Simulation summary

DFT-r2SCAN predicts that the Agᵢ defect in wurtzite gallium nitride (q = +1) has a Bader charge of Ga (one atom 1.1 Å from the defect's centre) of 1.54 e, a Bader charge of N (mean over 2 atoms 1.9 Å from the defect's centre) of -1.57 e, a Bader charge of N (one atom 2.4 Å from the defect's centre) of -1.60 e, a Bader charge of N (one atom 2.7 Å from the defect's centre) of -1.53 e, a Bader charge of Ga (mean over 2 atoms 3.0 Å from the defect's centre) of 1.60 e and a Bader charge of N (one atom 3.1 Å from the defect's centre) of -1.67 e.